Calculated properties

rev-vdW-DF2 run on the reaction Rh(chd)* + O* → Rh(cyclo[CH2CHCHCHCHCH])* + OH* on Rh(100), chd: 1,3-cyclohexadiene (remark: this method missed its lab check; a lower path, on which other bonds change too, may exist) finished: activation energy Ea (reference: reactants adsorbed separately) = 0.98 eV
optB88-vdW//rev-vdW-DF2 run on Langmuir–Hinshelwood step Al(CH3)3* + WOF4* → Al(CH3)3F* + WOF3* on W(110) (remark: the same calculation in rev-vdW-DF2 missed its lab check; further bonds break past the saddle) finished: activation energy Ea (reference: reactants adsorbed separately) = 0.13 eV